Simulation summary

## ordered CdS<sub>0.25</sub>Te<sub>0.75</sub> (space group #25)
PBEsol+D3 results
ΔE<sub>f</sub>: -0.36 eV atom⁻¹

## CPbSiSn (space group #25)
DFT-PBE results
volumetric mass density: 6.419 g cm⁻³
mean nearest-neighbour (NN) spacing: 2.218 Å
a: 3.127 Å
lattice parameter b: 3.464 Å
lattice parameter c: 8.740 Å
average Pb-site bond length (2 nearest neighbors): 2.905 Å

## AgAuCuSn (space group #156), biaxial ε<sub>∥</sub> = -1%, (0001) plane
DFT (LDA) results
calculated E<sub>gap</sub>: 0.00 eV

## HfO<sub>6</sub>Pb<sub>2</sub>Sn (space group #123)
DFT-PBEsol results
average electron effective mass: 0.30 m₀